Simulation summary

crystal & space group & functional & result \\
\hline
MgAg2Au & I-4m2 & DFT-r2SCAN & field gradient Vzz (Au) 1.63 ×10²¹ V/m²; field gradient's asymmetry (Au) 0.00; quadrupole coupling size (Au) 21.6 MHz; highest NQR line (Au) 10.8 MHz \\
BiFe2OsO8 & Cmmm & r2SCAN+U & field gradient Vzz (Os) -28.9 ×10²¹ V/m²; field gradient's asymmetry (Os) 0.12; quadrupole coupling size (Os) 602 MHz; highest NQR line (Os) 302 MHz \\
SrMgPt2Ga & I-4m2 & DFT-r2SCAN & field gradient Vzz (Pt) -21.2 ×10²¹ V/m²; field gradient's asymmetry (Pt) 0.70 \\
Zr2IrPd & Amm2 & DFT-r2SCAN & field gradient Vzz (Ir) 19.0 ×10²¹ V/m²; field gradient's asymmetry (Ir) 0.55; quadrupole coupling size (Ir) 374 MHz; highest NQR line (Ir) 196 MHz \\
Sr2Pd3AuSb4 & P-4m2 & DFT-r2SCAN & field gradient Vzz (Au) -3.45 ×10²¹ V/m²; field gradient's asymmetry (Au) 0.00 \\
MgPt2Ag & I4/mmm & DFT-r2SCAN & field gradient Vzz (Pt) 14.4 ×10²¹ V/m²; field gradient's asymmetry (Pt) 0.00 \\
AuZr6N4 & Cmcm & DFT-r2SCAN & field gradient Vzz (Au) 26.0 ×10²¹ V/m²; field gradient's asymmetry (Au) 0.17; quadrupole coupling size (Au) 343 MHz; highest NQR line (Au) 172 MHz \\
Sr2Au6Ga & Fm-3m & DFT-r2SCAN & field gradient Vzz (Au) -16.6 ×10²¹ V/m²; field gradient's asymmetry (Au) 0.00; quadrupole coupling size (Au) 219 MHz; highest NQR line (Au) 110 MHz \\
CaZrTaIr2 & I-4m2 & DFT-r2SCAN & field gradient Vzz (Ir) -24.4 ×10²¹ V/m²; field gradient's asymmetry (Ir) 0.42; quadrupole coupling size (Ir) 482 MHz; highest NQR line (Ir) 248 MHz \\
BaLaAuTe2S & Cmcm & r2SCAN+rVV10 & field gradient Vzz (Au) -7.02 ×10²¹ V/m²; field gradient's asymmetry (Au) 0.13; quadrupole coupling size (Au) 92.9 MHz; highest NQR line (Au) 46.6 MHz \\
HfZrMoPt & P4mm & DFT-r2SCAN & field gradient Vzz (Hf) 7.58 ×10²¹ V/m²; quadrupole coupling size (Hf) 617 MHz; highest NQR line (Hf) 132 MHz \\
CeIrH6 & R-3m & DFT-r2SCAN & field gradient Vzz (Ir) -3.89 ×10²¹ V/m²; field gradient's asymmetry (Ir) 0.00; quadrupole coupling size (Ir) 76.7 MHz; highest NQR line (Ir) 38.3 MHz \\